Simulation summary

Li₂SrTa₂O₇ (space group I4/mmm) was studied in r2SCAN shifted to the HSE06 gap, where its direct-transition absorption onset at α = 1 × 10⁴ cm⁻¹ equals 4.85 eV, its calculated energy difference ΔE (absorption onset minus band gap) equals 1.16 eV, its direct-transition absorption onset at α = 10 × 10⁴ cm⁻¹ equals 5.01 eV, its linear absorption coefficient (direct transitions, 589 nm) equals 0.00 per μm and its photovoltaic efficiency limit of a 0.5 μm film from direct optical transitions equals 0.0 %.
Within r2SCAN+rVV10 shifted to the HSE06 gap, C7H6NNaO3S2 (space group P212121) is found to have a direct-transition absorption onset at α = 1 × 10⁴ cm⁻¹ of 3.58 eV, a calculated energy difference ΔE (absorption onset minus band gap) of 0.08 eV, a direct-transition absorption onset at α = 10 × 10⁴ cm⁻¹ of 3.78 eV, a linear absorption coefficient (direct transitions, 589 nm) of 0.00 per μm and a photovoltaic efficiency limit of a 0.5 μm film from direct optical transitions of 1.0 %.
Within r2SCAN+U shifted to the HSE06 gap, RbCuCrF₆ (space group C2) is found to have a direct-transition absorption onset at α = 1 × 10⁴ cm⁻¹ of 4.86 eV, a calculated energy difference ΔE (absorption onset minus band gap) of 0.68 eV, a direct-transition absorption onset at α = 10 × 10⁴ cm⁻¹ of 5.54 eV, a linear absorption coefficient (direct transitions, 589 nm) of 0.00 per μm and a photovoltaic efficiency limit of a 0.5 μm film from direct optical transitions of 0.0 %.
Within r2SCAN+rVV10 shifted to the HSE06 gap, C₁₂H₁₆O₅ (space group P1̄) is found to have a direct-transition absorption onset at α = 1 × 10⁴ cm⁻¹ of 5.29 eV, a calculated energy difference ΔE (absorption onset minus band gap) of 0.02 eV, a direct-transition absorption onset at α = 10 × 10⁴ cm⁻¹ of 5.32 eV, a linear absorption coefficient (direct transitions, 589 nm) of 0.00 per μm and a photovoltaic efficiency limit of a 0.5 μm film from direct optical transitions of 0.0 %.
Within r2SCAN+U shifted to the HSE06 gap, LiRaFeF₆ (space group P312) is found to have a direct-transition absorption onset at α = 1 × 10⁴ cm⁻¹ of 5.44 eV, a calculated energy difference ΔE (absorption onset minus band gap) of 0.08 eV, a direct-transition absorption onset at α = 10 × 10⁴ cm⁻¹ of 6.49 eV, a linear absorption coefficient (direct transitions, 589 nm) of 0.00 per μm and a photovoltaic efficiency limit of a 0.5 μm film from direct optical transitions of 0.0 %.
Within r2SCAN+rVV10 shifted to the HSE06 gap, SmSBr (space group Pmmn) (remark: 4f levels left out) is found to have a direct-transition absorption onset at α = 1 × 10⁴ cm⁻¹ of 3.95 eV, a calculated energy difference ΔE (absorption onset minus band gap) of 0.26 eV, a direct-transition absorption onset at α = 10 × 10⁴ cm⁻¹ of 4.23 eV, a linear absorption coefficient (direct transitions, 589 nm) of 0.00 per μm and a photovoltaic efficiency limit of a 0.5 μm film from direct optical transitions of 0.1 %.
C6H9N2O5P (space group Cc) was studied in r2SCAN+rVV10 shifted to the HSE06 gap, where its direct-transition absorption onset at α = 1 × 10⁴ cm⁻¹ equals 4.68 eV, its calculated energy difference ΔE (absorption onset minus band gap) equals 0.13 eV, its direct-transition absorption onset at α = 10 × 10⁴ cm⁻¹ equals 4.78 eV, its linear absorption coefficient (direct transitions, 589 nm) equals 0.00 per μm and its photovoltaic efficiency limit of a 0.5 μm film from direct optical transitions equals 0.0 %.
Within r2SCAN+rVV10 shifted to the HSE06 gap, BaBeCl₄ (space group P2₁/m) is found to have a direct-transition absorption onset at α = 1 × 10⁴ cm⁻¹ of 7.47 eV, a calculated energy difference ΔE (absorption onset minus band gap) of 0.23 eV, a direct-transition absorption onset at α = 10 × 10⁴ cm⁻¹ of 7.68 eV, a linear absorption coefficient (direct transitions, 589 nm) of 0.00 per μm and a photovoltaic efficiency limit of a 0.5 μm film from direct optical transitions of 0.0 %.
Within r2SCAN+U shifted to the HSE06 gap, MgCo₃P₈O₂₄ (space group C2) is found to have a direct-transition absorption onset at α = 1 × 10⁴ cm⁻¹ of 5.64 eV, a calculated energy difference ΔE (absorption onset minus band gap) of 0.70 eV, a direct-transition absorption onset at α = 10 × 10⁴ cm⁻¹ of 8.69 eV, a linear absorption coefficient (direct transitions, 589 nm) of 0.00 per μm and a photovoltaic efficiency limit of a 0.5 μm film from direct optical transitions of 0.0 %.
Sr₂YVO₆ (space group C2/m) was studied in r2SCAN shifted to the HSE06 gap, where its direct-transition absorption onset at α = 1 × 10⁴ cm⁻¹ equals 3.32 eV, its calculated energy difference ΔE (absorption onset minus band gap) equals 0.32 eV, its direct-transition absorption onset at α = 10 × 10⁴ cm⁻¹ equals 3.44 eV, its linear absorption coefficient (direct transitions, 589 nm) equals 0.00 per μm and its photovoltaic efficiency limit of a 0.5 μm film from direct optical transitions equals 2.3 %.
Within r2SCAN+rVV10 shifted to the HSE06 gap, K3Sm2ErS6 (space group C2/m) (remark: 4f levels left out) is found to have a direct-transition absorption onset at α = 1 × 10⁴ cm⁻¹ of 3.78 eV, a calculated energy difference ΔE (absorption onset minus band gap) of 0.61 eV, a direct-transition absorption onset at α = 10 × 10⁴ cm⁻¹ of 3.88 eV, a linear absorption coefficient (direct transitions, 589 nm) of 0.00 per μm and a photovoltaic efficiency limit of a 0.5 μm film from direct optical transitions of 0.3 %.
Within r2SCAN+rVV10 shifted to the HSE06 gap, Sc₂H₂BrCl₃ (space group P3m1) is found to have a direct-transition absorption onset at α = 1 × 10⁴ cm⁻¹ of 3.93 eV, a calculated energy difference ΔE (absorption onset minus band gap) of 0.01 eV, a direct-transition absorption onset at α = 10 × 10⁴ cm⁻¹ of 4.19 eV, a linear absorption coefficient (direct transitions, 589 nm) of 0.00 per μm and a photovoltaic efficiency limit of a 0.5 μm film from direct optical transitions of 0.1 %.
Within r2SCAN+rVV10 shifted to the HSE06 gap, Na₃I₂Br (space group Immm) is found to have a direct-transition absorption onset at α = 1 × 10⁴ cm⁻¹ of 4.86 eV, a calculated energy difference ΔE (absorption onset minus band gap) of 0.17 eV, a direct-transition absorption onset at α = 10 × 10⁴ cm⁻¹ of 5.81 eV, a linear absorption coefficient (direct transitions, 589 nm) of 0.00 per μm and a photovoltaic efficiency limit of a 0.5 μm film from direct optical transitions of 0.0 %.
Within r2SCAN+rVV10 shifted to the HSE06 gap, B5H11 (space group P21/c) is found to have a direct-transition absorption onset at α = 1 × 10⁴ cm⁻¹ of 5.99 eV, a calculated energy difference ΔE (absorption onset minus band gap) of 0.22 eV, a direct-transition absorption onset at α = 10 × 10⁴ cm⁻¹ of 6.14 eV, a linear absorption coefficient (direct transitions, 589 nm) of 0.00 per μm and a photovoltaic efficiency limit of a 0.5 μm film from direct optical transitions of 0.0 %.
Within r2SCAN shifted to the HSE06 gap, Fr₂(HF₂)F₂ (space group P4/mmm) is found to have a direct-transition absorption onset at α = 1 × 10⁴ cm⁻¹ of 4.64 eV, a calculated energy difference ΔE (absorption onset minus band gap) of 0.34 eV, a direct-transition absorption onset at α = 10 × 10⁴ cm⁻¹ of 4.67 eV, a linear absorption coefficient (direct transitions, 589 nm) of 0.00 per μm and a photovoltaic efficiency limit of a 0.5 μm film from direct optical transitions of 0.0 %.
Within r2SCAN+U shifted to the HSE06 gap, Rb3VOF5 (space group I4mm) is found to have a direct-transition absorption onset at α = 1 × 10⁴ cm⁻¹ of 6.58 eV, a calculated energy difference ΔE (absorption onset minus band gap) of 2.40 eV, a direct-transition absorption onset at α = 10 × 10⁴ cm⁻¹ of 6.63 eV, a linear absorption coefficient (direct transitions, 589 nm) of 0.00 per μm and a photovoltaic efficiency limit of a 0.5 μm film from direct optical transitions of 0.0 %.